hydroxyl-covered monoclinic HfO2(-111) with OH densities of 2.3 nm⁻² (terminal) and 2.3 nm⁻² (bridging), surface O atom (bonded to H and Hf, and to Ru of the adsorbate; accepting an H bond from O; 0.1 Å above the adsorbate-free surface's top heavy atom) beside the adsorbed product of the step Ru(chd)(CO)3 → Ru(chd)(CO)2* + CO (chd = 1,3-cyclohexadiene), θ = 0.76 nm⁻²
functional: r2SCAN ΔSCF on r2SCAN+rVV10 geometries
remark: its lab check passed, but had no case like this; the product may have lower forms
O 1s binding energy (referenced to the vacuum level of the adsorbate-free surface, calibrated to one measured line): 536.34 eV
O 1s chemical shift referenced to the substrate's own O 1s line: 1.13 eV
initial-state contribution to the O 1s core-level shift relative to the substrate peak: 0.45 eV
O 1s XPS shift due to final-state effects, measured from the substrate's own peak: 0.68 eV

β-Si3N4(0001) termination carrying 6.0 NH2 + 6.0 NH per nm², O atom (in CH3O3S, which has no bond to the surface; bonded to S; accepting an H bond from N; one of 3 alike) of reacted MeSO3H (split into CH3O3S (with no bond to the surface) and H (on N)), θ = 0.67 nm⁻²
functional: PBEsol ΔSCF on r2SCAN+rVV10 geometries
remark: its lab check passed, but had no case like this; other products may be lower
O 1s binding energy (referenced to the vacuum level of the adsorbate-free surface, calibrated to one measured line): 535.39 eV

amorphous Al2O3 with 7.2 OH per nm², surface O atom (bonded to H and 2 Al; donating an H bond to O; 2.5 Å below the adsorbate-free surface's top heavy atom) beside intact adsorbed thiophene, coverage 0.90 per nm²
functional: HSE06 ΔSCF on r2SCAN+rVV10 geometries
remark: its lab check passed, but had no case like this; one small patch, and a learned potential made the glass; the surface is metastable, as it has a lower form; a bond of the surface opens
O 1s binding energy (referenced to the vacuum level of the adsorbate-free surface, calibrated to one measured line): 537.65 eV
O 1s chemical shift referenced to the substrate's own O 1s line: 1.66 eV

α-cristobalite SiO2(101) with 4.9 single silanols per nm², O atom (in C6H20HfN3O3Sn; bonded to H, Sn and Hf) of the adsorbed product of the step Sn-O-H* + Hf(NMe2)4 → Sn-O-Hf(NMe2)3* + HNMe2 (earlier: SnCl4 binds at O-H and loses Cl as HCl, then H2O replaces the grafted group's Cl with OH, releasing HCl (three times)), coverage 0.61 per nm²
functional: PBEsol ΔSCF on r2SCAN+rVV10 geometries
remark: its lab check passed, but had no case like this; the product may have lower forms
O 1s binding energy (referenced to the vacuum level of the adsorbate-free surface, calibrated to one measured line): 537.69 eV
O 1s chemical shift referenced to the substrate's own O 1s line: -0.26 eV

hydroxylated w-ZnO(0001) with a bridging OH coverage of 5.6 nm⁻², O atom (in C2H5O3Zn; bonded to O and C) of the adsorbed product of the step O-ZnEt* + O3 → O-Zn(CH2CH2-OOOH)* (earlier: ZnEt2 binds at O-H and loses Et as C2H6), θ = 0.92 nm⁻²
functional: HSE06 ΔSCF on r2SCAN+rVV10 geometries
remark: its lab check passed, but had no case like this; the slab has an unscreened polarization field; the slab's own field lowers the top's lines by roughly 0.2 eV against the substrate's; the product may have lower forms; less sure, as electrons probably drifted into a level that the hole pulls down
O 1s binding energy (referenced to the vacuum level of the adsorbate-free surface, calibrated to one measured line): 537.23 eV
O 1s chemical shift referenced to the substrate's own O 1s line: 4.12 eV

OH-terminated m-ZrO2(-111) (4.5 bridging OH nm⁻²), surface O atom (bonded to 3 Zr, and to Mo of the adsorbate; 0.8 Å below the adsorbate-free surface's top heavy atom) beside intact adsorbed MoO2Cl2, θ = 0.75 nm⁻²
functional: r2SCAN ΔSCF on r2SCAN+rVV10 geometries
remark: its lab check passed, but had no case like this; a bond of the surface opens
O 1s binding energy (referenced to the vacuum level of the adsorbate-free surface, calibrated to one measured line): 535.23 eV
O 1s chemical shift referenced to the substrate's own O 1s line: 0.57 eV
initial-state contribution to the O 1s core-level shift relative to the substrate peak: 0.71 eV
O 1s XPS shift due to final-state effects, measured from the substrate's own peak: -0.14 eV

amorphous InGaZnO4 surface with OH at an areal density of 6.9 nm⁻², surface O atom (bonded to H and In, and to Al of the adsorbate; donating an H bond to O; 0.2 Å above the adsorbate-free surface's top heavy atom) beside reacted AlMe3 (split into C2H6Al (on O) and CH3 (on Ga)), θ = 0.86 nm⁻²
functional: HSE06 ΔSCF on r2SCAN+rVV10 geometries
remark: its lab check passed, but had no case like this; one small patch, and a learned potential made the glass; the surface is metastable, as it has a lower form; other products may be lower
O 1s binding energy (referenced to the vacuum level of the adsorbate-free surface, calibrated to one measured line): 537.02 eV
O 1s chemical shift referenced to the substrate's own O 1s line: 2.48 eV

pristine RuAl (110) facet, O atom (in C2CoNO3; bonded to C, and to Ru of the surface) of reacted Co(CO)3(NO) (split into C2CoNO3 (on Al and Ru) and CO (on Ru)), θ = 1.00 nm⁻²
functional: PBEsol ΔSCF on r2SCAN+rVV10 geometries
remark: its lab check passed, but had no case like this; other products may be lower
binding energy of the O 1s photoemission line (zero at the Fermi level, calibrated using one measured line): 531.05 eV

uncovered (111) face of copper, O atom (in CO; bonded to C) of reacted W(CO)6 (split into C5O5W (on Cu) and CO (on Cu)), θ = 1.14 nm⁻²
functional: PBEsol ΔSCF on r2SCAN+rVV10 geometries
remark: its lab check passed, but had no case like this; other products may be lower
binding energy of the O 1s photoemission line (zero at the Fermi level, calibrated using one measured line): 531.44 eV

Cl-covered Si(100)-p(2×1) with all dimers doubly occupied (one Cl per dimer Si), O atom (in CH2O2; bonded to H and C) of reacted HCOOH (inserted into a surface Si-Si bond), θ = 0.85 nm⁻²
functional: PBEsol ΔSCF on r2SCAN+rVV10 geometries
remark: other products may be lower
O 1s binding energy (referenced to the vacuum level of the adsorbate-free surface, calibrated to one measured line): 538.48 eV